Simulation summary

HSE06 run on Fe₃AlSiGe [#123], 1:1 superlattice finished: density of states within about 0.4 eV of the Fermi energy = 0.188 states/eV per atom
SevenNet-l3i5 (machine-learned potential) run on Ca2AuO3 [C2/m] finished: ΔH_f = -1.9 eV atom⁻¹
PET-OMat-S (machine-learned potential) run on Hf2AuIn [I4/mmm] finished: G_Hill = 39.67 GPa, Young's modulus (Voigt–Reuss–Hill average) = 106.7 GPa, C11 = 136.0 GPa, C12 = 95.52 GPa, C13 = 102.3 GPa, C33 = 173.2 GPa
PBEsol run on HfZrAl [C2/m], 2 + 2 superlattice finished: density of states within about 0.4 eV of the Fermi energy = 0.850 states/eV per atom
HSE06 run on Au₄CuIn [#65] finished: ΔH_f = -0.1 eV atom⁻¹
r2SCAN run on LiMgYAg [I-4m2], 3 + 3 superlattice finished: theoretical bandgap = 0.0 eV
PET-OMat-S (machine-learned potential) run on Cr₃Sn [#194] finished: ΔH_f = 0.3 eV atom⁻¹
GW (G0W0@HSE06) run on ordered Sc₀.₅In₀.₅N [#65], 1:1 superlattice finished: strong-absorption onset (α = 10 μm⁻¹) = 4.002 eV, reflectivity R(λ = 589 nm) = 17.09 %, index of refraction n for 589 nm light = 2.410, extinction coefficient k at 589 nm = 0.000, index of refraction n for 193 nm light = 2.974, extinction coefficient k at 193 nm = 1.656
r2SCAN run on Mo₂FeCoIr₄ [#47], 2:2 superlattice finished: density of states within about 0.4 eV of the Fermi energy = 0.808 states/eV per atom
PBEsol+U run on BaSrFeRuO₆ [#166], 2:2 superlattice finished: total magnetic moment per atom = 0.7 μ_B/atom
PBEsol run on Co4Pt2Cu3Ni3 [Pmc21], 2 + 2 superlattice finished: average distance d_avg from Cu to the 12 nearest atoms = 2.544 Å
PBE0 run on Pb₃SnSe₂S₂ [#25], 1:1 superlattice finished: theoretical bandgap = 1.4 eV
r2SCAN run on Ca2MoWO8 [P2/c], 2 + 2 superlattice finished: average distance d_avg from W to the 4 nearest atoms = 1.798 Å, average distance d_avg from Mo to the 4 nearest atoms = 1.781 Å
GW (G0W0@HSE06) run on YScN₂ [#123], 3:3 superlattice finished: theoretical bandgap = 1.1 eV
MACE-MPA-0 (machine-learned potential) run on Ti₂Ta₂Ru₂Co₃Ni₃ [#160], 2:2 superlattice finished: atomic volume = 13 A^3/atom
r2SCAN run on Pt₁₀SnPb [#47], 1:1 superlattice finished: average distance d_avg from Pb to the 12 nearest atoms = 2.878 Å
r²SCAN-L run on Ni₃C [#182] (remark: doubtful: it includes the strain energy of another functional's geometry) finished: ΔH_f = 0.0 eV atom⁻¹; vs experiment: Ni3C (R-3c): formation enthalpy 38.456 kJ/mol (298 K)
r2SCAN run on Mo₃MnSn₂C₂ [#156] finished: total magnetic moment per atom = 0.2 μ_B/atom
r2SCAN run on ordered Hf₀.₅Ti₀.₅Ir [#51], 2:2 superlattice finished: atomic volume = 16 A^3/atom
GW (G0W0@PBEsol) run on NaCuClI [#156] finished: theoretical bandgap = 2.7 eV
HSE06 run on SrY₂Se₄ [#10] finished: theoretical bandgap = 2.1 eV
rev-vdW-DF2 run on Ti₂Mo₂S₅Se₃ [#8] finished: ΔH_f = -1.0 eV atom⁻¹
LDA run on SrCaAg₂As₂ [#164] finished: ΔH_f = -0.9 eV atom⁻¹
r²SCAN+D3(BJ)-ATM run on Au₂InSn [#187], 3:3 superlattice finished: atomic volume = 22 A^3/atom